When the reaction O-H* + SiH4 → O-SiH3* + H2 on non-crystalline Al2O3 with 7.2 surface OH groups per square nanometer (1.11 nm² supercell, gas pressure 10 Pa) is calculated with transition-state theory on rev-vdW-DF2//r2SCAN+rVV10 (remark: this method missed its lab check on sticking probabilities; a higher saddle may lie on the way; an unconfirmed saddle; an upper limit; from a constrained structure, not a true saddle; includes a surface proton's move; one patch of a glass that a learned potential made; other bonds change too; the slab has a lower form), the log10 of the net rate per site in s⁻¹ at 150 °C, ignoring competing reactions is -3.2, the log10 of the net rate per site in s⁻¹ at 250 °C, ignoring competing reactions is -2.4, the log10 of the net rate per site in s⁻¹ at 350 °C, ignoring competing reactions is -1.8 and the log10 of the net rate per site in s⁻¹ at 450 °C, ignoring competing reactions is -1.3.